First-principles data

| formula | space group | method | average volume per atom [Å^3/atom] |
|---|---|---|---|
| Ir-Co-Al compound IrCoAl$_{2}$ | P4/mmm | GGA-PBEsol | 12.4 |